Calculated properties

HSE06 run on YScGe2O7 (space group C2), neutral O vacancy (site 3 of 4), 33-atom cell finished: largest shift of a host atom = 0.482 Å
PBEsol run on Cu5Si (space group P-62m), neutral Si vacancy, 36-atom cell, Si-rich finished: defect formation energy = 1.72 eV
HSE06 run on åkermanite-type Sr2CuSi2O7 finished: bulk modulus = 94 GPa
HSE06 run on RhCu (space group I41/amd), (001) surface, 11.1 Å film finished: calculated band gap = 0.00 eV
LDA run on ScTaRuFe (space group F-43m), (110) slab, 6.6 Å film finished: net moment = 0.14 μB per atom
PBEsol run on Cu2ZnSnS4 (space group I-4), Fe substituting for Zn, 1 in 4 finished: substitution energy = 1.13 eV
r2SCAN run on Ti3Nb3Si4 (space group Amm2), neutral Si-site vacancy (VSi) (site 3 of 3), 30-atom cell finished: mean outward shift of the defect site's first shell of neighbours = 0.005 Å, largest shift of a host atom = 0.110 Å
r2SCAN run on ZrAl2Si (space group I4/mmm), (100) surface, 7.7 Å film finished: work function = 4.39 eV
optB86b-vdW run on Mg2Y (space group I4_1/amd), Ta replacing Y (TaY), 1 in 8 finished: density of states within about 0.4 eV of the Fermi level = 0.968 states/eV per atom
vdW-DF-cx run on FeAl6Si2 (space group P-62m), Ga replacing Si (GaSi), 1 in 6 (remark: doubtful: it includes the strain energy of another functional's geometry) finished: substitution energy = 0.09 eV
mBEEF run on YScAlIn3Te6 (space group C2) finished: energy of formation = -0.75 eV per atom
HSE06 run on YMoN3 (space group C2/c), (001) surface, 8.6 Å film finished: ionization potential = 6.25 eV
optPBE-vdW run on La2Zn5Sn (space group P21/m) finished: density of states within about 0.4 eV of the Fermi level = 0.498 states/eV per atom
HSE06 run on BaRuPtO6 (space group P312), neutral Cu interstitial (Cu(i)), 27-atom cell, from the pure elements (remark: doubtful: it includes the strain energy of another functional's geometry) finished: defect formation energy = -2.22 eV
r2SCAN+SOC run on SnSb11 (space group P3m1), Bi replacing Sn (BiSn), 1 in 4 finished: density of states within about 0.4 eV of the Fermi level = 0.218 states/eV per atom
rVV10 run on In4Ga2Se5S (space group P3m1), neutral Ga-on-In antisite (site 1 of 4), 36-atom cell, from the pure elements finished: defect formation energy = -0.15 eV
HSE12 run on Ba6NiCu (space group P-31c) finished: density of states within about 0.4 eV of the Fermi level = 0.717 states/eV per atom
PBEsol run on Sc5CCl8 (space group C2/m), N replacing Cl (NCl) (site 2 of 4), 1 in 16 finished: substitution energy = 1.50 eV
PBEsol run on Mo3Si4 (space group I4/mmm), neutral Mo-site vacancy (VMo) (10-fold site), 35-atom cell finished: density of states within about 0.4 eV of the Fermi level = 0.306 states/eV per atom
PBEsol run on Pt5Cu7 (space group P3m1), Li replacing Cu (LiCu) (site 6 of 7), 14.3% Li finished: density of states within about 0.4 eV of the Fermi level = 0.490 states/eV per atom
SCAN run on Mg5Sc3 (space group I4/mmm) finished: density of states within about 0.4 eV of the Fermi level = 0.807 states/eV per atom
r2SCAN run on Sr2ZnGa4Ge3 (space group P-4m2) finished: density of states within about 0.4 eV of the Fermi level = 0.269 states/eV per atom
MEAM (force field) run on MnNi5 (space group Cmmm), (010) slab, 10.5 Å film finished: surface energy = 1.91 J/m²
SevenNet-l3i5 (machine-learned potential) run on cubic perovskite CsCdCl3, neutral interstitial Cs (Cs(i)), 40-atom cell, from the pure elements finished: defect formation energy = -0.58 eV